{"compound": "LuScV3O8", "space_group": "Cm", "method": "PBEsol", "remark": "doubtful: the cell and its end members may not have kept one structure", "ΔE_mix vs. C2/m Sc2V3O8 and C2/m Lu2V3O8 [meV/atom]": 2.838}